Computed values

Rb₂LiAsO₄ (space group Cmc2₁)
functional: r²SCAN
remark: signs depend on the cell's orientation
piezoelectric constant e15: -0.05 C/m2
piezoelectric constant e24: -0.07 C/m2
piezoelectric constant e31: 0.02 C/m2
piezoelectric constant e32: -0.03 C/m2
piezoelectric constant e33: 0.03 C/m2

yttrium silver copper oxide Y₂AgCuO₄ (space group P6̄m2)
functional: r²SCAN
remark: signs depend on the cell's orientation
piezoelectric constant e22: 0.02 C/m2

hexagonal YGaO3 (space group P63cm)
functional: r²SCAN
remark: signs depend on the cell's orientation
piezoelectric constant e15: 0.07 C/m2
piezoelectric constant e31: -0.01 C/m2
piezoelectric constant e33: 0.09 C/m2

yttrium aluminum vanadium sulfide Y₃AlVS₇ (space group P6₃)
functional: r2SCAN and HSE06
remark: signs depend on the cell's orientation
piezoelectric constant e14: 0.03 C/m2
piezoelectric constant e15: 0.11 C/m2
piezoelectric constant e31: -0.15 C/m2
piezoelectric constant e33: -0.79 C/m2

FeTiSbO₆ (space group P4₂nm)
functional: r2SCAN+U and HSE06
remark: signs depend on the cell's orientation
piezoelectric constant e15: -0.27 C/m2
piezoelectric constant e31: -0.41 C/m2
piezoelectric constant e33: -0.06 C/m2

Zn₂SeS (space group P4̄m2)
functional: r²SCAN
remark: signs depend on the cell's orientation
piezoelectric constant e15: 0.06 C/m2
piezoelectric constant e31: 0.06 C/m2

SrLaMgTaO₆ (space group Pc)
functional: r²SCAN
remark: signs depend on the cell's orientation
piezoelectric constant e31: 0.04 C/m2
piezoelectric constant e32: -0.13 C/m2
piezoelectric constant e33: -0.19 C/m2
piezoelectric constant e35: -0.04 C/m2

Al2BiSb (space group I-42d)
functional: r2SCAN+rVV10 and r2SCAN
remark: signs depend on the cell's orientation
piezoelectric constant e14: 0.15 C/m2
piezoelectric constant e36: 0.15 C/m2

SrTiTeO₆ (space group P312)
functional: r²SCAN
remark: signs depend on the cell's orientation
piezoelectric constant e14: 0.05 C/m2
piezoelectric constant e22: -0.01 C/m2

Ga₄SbAs₃ (space group P4̄3m)
functional: r2SCAN+rVV10 and r2SCAN
remark: signs depend on the cell's orientation
piezoelectric constant e14: 0.24 C/m2

wurtzite beryllium selenide
functional: r²SCAN
remark: signs depend on the cell's orientation
piezoelectric constant e15: 0.10 C/m2
piezoelectric constant e31: 0.12 C/m2
piezoelectric constant e33: -0.36 C/m2

Zn₄OS₃ (space group P4̄3m)
functional: r²SCAN
remark: signs depend on the cell's orientation
piezoelectric constant e14: -0.27 C/m2

barium iron sulfide BaFe₂S₃ (space group Pm)
functional: r2SCAN and PBEsol+U
remark: signs depend on the cell's orientation
piezoelectric constant e31: 0.06 C/m2
piezoelectric constant e32: -0.01 C/m2
piezoelectric constant e33: -0.04 C/m2
piezoelectric constant e35: 0.04 C/m2

indium aluminum arsenide In₃AlAs₄ (space group P4̄3m)
functional: r2SCAN+rVV10 and r2SCAN
remark: signs depend on the cell's orientation
piezoelectric constant e14: -0.05 C/m2

SrBiO₂(NO₃) (space group Cm)
functional: r²SCAN
remark: signs depend on the cell's orientation
piezoelectric constant e31: 0.01 C/m2
piezoelectric constant e32: -0.12 C/m2
piezoelectric constant e33: -0.19 C/m2
piezoelectric constant e35: 0.02 C/m2

Zn2GeS4 (space group I-42m)
functional: r²SCAN
remark: signs depend on the cell's orientation
piezoelectric constant e14: 0.08 C/m2
piezoelectric constant e36: 0.18 C/m2